Computed values

Formula, Theory, Preferred charge state when the Fermi level lies at the middle of the band gap [e], q_max (stable charge states) [e], Lowest thermodynamically stable charge state [e]
"substitutional Ta–S vacancy complex, with Ta at the Mo site, in freestanding monolayer 2H-MoS2", HSE06, -1, 0.00, -1
Mo adsorbed on free-standing single-layer 2H-WSe2, dielectric-dependent range-separated hybrid r²SCAN, 0.00, 1, 0.00